Computed values

ordered Sn₀.₅Ge₀.₂₅Si₀.₂₅ (R3m) by RPBE (remark: without LO-TO splitting) -> highest optical phonon frequency at Γ 318 cm-1